Simulation summary

crystal, case, method, remark, energy of the transition state relative to the gas-phase reactant [eV]
the reaction CH3CH(CH3)OH* → CH3C(CH3)OH* + H* on Ru(0001) precovered with 1.3 dmpd per nm², "1.59 nm² cell, dmpd: 2,4-dimethylpentadienyl", RPBE//rev-vdW-DF2, any barrier to entering the layer is left out, 1.35
reaction Al(CH3CH(CH2)CH3)3* → Al(CH3CH(CH2)CH3)2* + CH3CH(CH2)CH3* on Al-terminated RuAl(100) precovered with 1.9 CH3CH(CH2)CH3 per nm², 1.61 nm² cell, r2SCAN+rVV10//rev-vdW-DF2, the same calculation in rev-vdW-DF2 missed its lab check on clean surfaces' barriers; any barrier to entering the layer is left out, -0.90